[PET-OMat-S (machine-learned potential)] orthorhombic Mn₂SnS₄ in #65, under biaxial strain of +2.4% in the (001) plane, other dimensions fixed: energy relative to the unstrained cell = 7.387 meV/atom, mean in-plane stress, positive in tension = 2.338 GPa
[PET-MAD-S 1.6 (machine-learned potential)] MnP-type nickel monogermanide, (001)-plane biaxial strain: +2%: energy relative to the unstrained cell = 6.080 meV/atom, mean in-plane stress, positive in tension = 3.414 GPa